Computed values

Crystal; Case; Theory; Remark; Isotropic hyperfine parameter a for In-115 [MHz]; A_min(¹¹⁵In) (hyperfine principal value of smallest magnitude) [MHz]; ¹¹⁵In hyperfine coupling tensor principal component (intermediate in magnitude) [MHz]; Principal hyperfine parameter Aii of ¹¹⁵In (largest in magnitude) [MHz]
amorphous InGaZnO4; "In atom (neighbours O at 2.08, 2.09, 2.18, 2.21 and 2.23 Å; nearest metal Ga at 3.08 Å; 4.6 Å from the defect) at an O vacancy (charge +1; the missing O was bonded to 1 In, 1 Ga and 1 Zn; nearest metals Ga at 1.7 Å, Zn at 2.1 Å, In at 2.4 Å, Zn at 3.0 Å and Ga at 3.5 Å)"; HSE06 on r2SCAN geometries; "not checked against measurements; a learned potential made the glass; this method's Ga and In couplings were 30 to 70% too small in two measured radicals; the isotropic part lacks core polarization; this form is never the stable one in HSE06"; 44.3; 42.3; 42.6; 47.9